Computed values

Q: What does r2SCAN give for Y<sub>2</sub>ZrIr<sub>3</sub> in P4/mmm ((001) in-plane biaxial strain of +1%)?
A: The strain normal to the (001) plane is -0.795 %.

Task: estimate the r2SCAN result for Sc4ZrAg in P4/mmm (+2.4% biaxial strain in the (001) plane).
Answer: strain normal to the (001) plane -2.863 %

Task: estimate the r2SCAN result for AgAl<sub>2</sub>S<sub>4</sub> in P-42m ((001) in-plane biaxial strain of +1%).
Answer: strain normal to the (001) plane -0.966 %

Task: estimate the r2SCAN result for ordered Hf<sub>0.2</sub>Zr<sub>0.8</sub>N in I4/mmm ((001) in-plane biaxial strain of +1.2%).
Answer: strain normal to the (001) plane -0.605 %

Q: What does r2SCAN give for V<sub>2</sub>Cr<sub>3</sub> in I4/mmm ((001) in-plane biaxial strain of -2%)?
A: The strain normal to the (001) plane is 1.415 %.

Q: What does r2SCAN give for LaAgIn<sub>5</sub> in P4/mmm ((001) in-plane biaxial strain of -0.75%)?
A: The strain normal to the (001) plane is 0.857 %.

Q: What does r2SCAN give for Hf<sub>2</sub>TiRu in P4/mmm ((001) in-plane biaxial strain of -1.5%)?
A: The strain normal to the (001) plane is 1.592 %.

Task: estimate the PBEsol result for Fe<sub>2</sub>PdPtTe<sub>8</sub> in C2/m ((001) in-plane biaxial strain of +2%).
Answer: strain normal to the (001) plane -1.494 %

Q: What does r2SCAN give for Ti<sub>3</sub>MnPd<sub>4</sub> in P4/mmm ((001) in-plane biaxial strain of -0.8%)?
A: The strain normal to the (001) plane is 1.153 %.

Task: estimate the r2SCAN result for LaAuGa<sub>6</sub> in P4/mmm ((001) in-plane biaxial strain of +3%).
Answer: strain normal to the (001) plane -2.215 %

Task: estimate the r2SCAN result for Sc<sub>3</sub>Cu<sub>4</sub> in I4/mmm ((001) in-plane biaxial strain of -0.8%).
Answer: strain normal to the (001) plane 0.876 %

Q: What does r2SCAN give for HfCuIr<sub>2</sub>Co<sub>2</sub>Al<sub>2</sub> in P-4m2 ((001) in-plane biaxial strain of -1.5%)?
A: The strain normal to the (001) plane is 1.899 %.

Task: estimate the r2SCAN result for RhPt<sub>5</sub> in P4/mmm ((001) in-plane biaxial strain of +1.5%).
Answer: strain normal to the (001) plane -2.026 %

Task: estimate the HSE06 result for MgIn<sub>2</sub>SiN<sub>4</sub> in I-42m ((001) in-plane biaxial strain of +0.8%).
Answer: strain normal to the (001) plane -1.079 %

Task: estimate the r2SCAN result for RuCuAl<sub>4</sub> in P4/mmm ((001) in-plane biaxial strain of +0.75%).
Answer: strain normal to the (001) plane -0.745 %

Task: estimate the r2SCAN result for ZrCoZn<sub>5</sub> in P4/mmm ((001) in-plane biaxial strain of -1.6%).
Answer: strain normal to the (001) plane 2.413 %

Task: estimate the r2SCAN result for ordered Hf<sub>0.5</sub>Ti<sub>2.5</sub>Sn<sub>2</sub> in P4/m ((001) in-plane biaxial strain of +1.5%).
Answer: strain normal to the (001) plane -1.438 %

Q: What does r2SCAN give for Nb<sub>2</sub>Si<sub>3</sub>C<sub>5</sub> in I-4m2 ((001) in-plane biaxial strain of -1.2%)?
A: The strain normal to the (001) plane is 1.023 %.

Q: What does PBEsol give for MnCu<sub>2</sub>Zn in P4/mmm ((001) in-plane biaxial strain of -1%)?
A: The strain normal to the (001) plane is 1.524 %.

Q: What does r2SCAN give for YCu2Sn2 in P4/nmm (-1% biaxial strain in the (001) plane)?
A: The strain normal to the (001) plane is 1.003 %.

Q: What does PBEsol give for Fe3Ir in P4/mmm (+1.2% biaxial strain in the (001) plane)?
A: The strain normal to the (001) plane is -1.350 %.

Task: estimate the r2SCAN result for PdCuAsO in P4/nmm (-0.75% biaxial strain in the (001) plane).
Answer: strain normal to the (001) plane 0.865 %

Q: What does r2SCAN give for Y<sub>4</sub>RuNi<sub>3</sub> in I4/mmm ((001) in-plane biaxial strain of +1.5%)?
A: The strain normal to the (001) plane is -1.250 %.

Q: What does r2SCAN give for Nb<sub>5</sub>V<sub>2</sub> in I4/mmm ((001) in-plane biaxial strain of -1.2%)?
A: The strain normal to the (001) plane is 1.244 %.

Task: estimate the r2SCAN result for HfTi<sub>2</sub>PdNi<sub>3</sub>P<sub>4</sub> in Pm ((001) in-plane biaxial strain of +2%).
Answer: strain normal to the (001) plane -1.457 %

Q: What does HSE06 give for LiSr<sub>2</sub>AuO<sub>4</sub> in P4/mmm ((001) in-plane biaxial strain of +2%)?
A: The strain normal to the (001) plane is -0.668 %.

Q: What does HSE06 give for Sr<sub>3</sub>AsClBr<sub>2</sub> in P4/mmm ((001) in-plane biaxial strain of +1%)?
A: The strain normal to the (001) plane is -0.250 %.

Q: What does r2SCAN give for ordered ScHf<sub>0.5</sub>Zr<sub>1.5</sub>Zn<sub>3</sub> in I4mm ((001) in-plane biaxial strain of +2%)?
A: The strain normal to the (001) plane is -2.616 %.

Task: estimate the HSE06 result for hafnon (hafnium(IV) silicate) ((001) in-plane biaxial strain of +1%).
Answer: strain normal to the (001) plane -0.588 %

Q: What does PBEsol give for Co<sub>3</sub>Al<sub>2</sub> in P4/mmm ((001) in-plane biaxial strain of +1%)?
A: The strain normal to the (001) plane is -1.360 %.

Q: What does r2SCAN give for TiAl2 in I41/amd (-0.75% biaxial strain in the (001) plane)?
A: The strain normal to the (001) plane is 0.421 %.

Task: estimate the r2SCAN result for Sr<sub>2</sub>PtCoSi<sub>2</sub> in P-4m2 ((001) in-plane biaxial strain of -0.8%).
Answer: strain normal to the (001) plane 1.124 %